First-principles data

Crystal, Case, Functional, Remark, Intrinsic-atomic-orbital (IAO) charge of O (ground state) [e]
bilayer of a-La2O3 on top of a-SiO2, O atom (bonded to 1 Si at 1.57 Å and 1 La at 2.34 Å with an angle of 120°; 1.3 Å into the amorphous SiO2 from the interface) in a stack, HSE06, one small model of the interface, -0.90
interface model of orthorhombic Hf0.5Zr0.5O2(100) on a-SiO2, O atom (bonded to 2 Hf at 1.97 to 2.64 Å and 1 Zr at 2.03 Å; 2.7 Å from the defect's centre; 3.1 Å into the orthorhombic Hf0.5Zr0.5O2 from the interface) at an O vacancy (charge 0; 5.7 Å into the orthorhombic Hf0.5Zr0.5O2 from the interface) in a stack, HSE06, one small model of the interface; the alloy is an ordered stand-in, -0.76
HfO2/SiO2 (Al-doped) on Si(001), O atom (bonded to 1 Si at 1.63 Å and 2 Hf at 2.20 to 2.24 Å; 0.6 Å into the amorphous SiO2 from the SiO2/HfO2 interface nearest the channel's lower face) in a stack, HSE06, one small model of the interface, -0.85
bilayer of a-Al2O3 on top of a-InGa3Zn2O8, "O atom (bonded to 1 H at 0.96 Å, 1 Ga at 1.85 Å and 1 Zn at 2.16 Å; bonded to the added H; 0.8 Å into the amorphous InGa3Zn2O8 from the interface) at interstitial H (charge +1; 0.7 Å into the amorphous InGa3Zn2O8 from the interface) in a stack", HSE06, one small model of the interface; includes a wider rearrangement of the stack, -0.84